compound, symmetry, case, method, result
wurtzite ZnO, P63mc, interstitial F, "the study of a defect (r2SCAN, against HSE06's band edges, with one trapped carrier's self-interaction removed)", E_f(defect) at EF = (EV + EC)/2 for the most favorable chemical potentials 2.63 eV; midgap interstitial formation energy E_form relative to the elemental phase -0.17 eV
trigonal C5N6, P3221, -, HSE06, computed bandgap 3.7 eV
Ti4Ni2P3, Amm2, interstitial S, r²SCAN, E_bind (single S interstitial) -1.40 eV; volume occupied by a single inserted S atom 18.5 Å³; change in total magnetization of the cell upon insertion of one S atom 0.00 μ_B
tetragonal MgGa2SnN4, I-42m, (102) facet, r2SCAN+rVV10, γ_surf 2.1 J/m^2